crystal & space group & system & theory & mean nearest-neighbor separation [Å] & thickness between the outermost atoms [Å] & average interlayer distance d [Å] \\
\hline
tetragonal Ni$_{5}$SiSe$_{2}$ & I4/mmm & 2D slab, 3-layer & r²SCAN+D3(BJ) & 2.345 & 24.03 & 8.840 \\